DFT results

Crystal  Case  Functional  Remark  High-frequency relative permittivity ε∞ perpendicular to c  ε∞ parallel to c
wz-Al0.75Sc0.25N with a cation-site Ga concentration of 8.33%  (0001) film, εxx = εyy = -1%, single SQS cell (Al32Sc12Ga4N48)  r²SCAN+rVV10  this method missed its lab check  4.87  5.07
zinc- and silicon-codoped wurtzite AlN, with 16.7% and 16.7% of cation sites occupied, respectively  (0001) film, εxx = εyy = -3%, single SQS cell (Al32Zn8Si8N48)  DFT-LDA  the same calculation in r2SCAN+rVV10 missed its lab check  4.71  5.04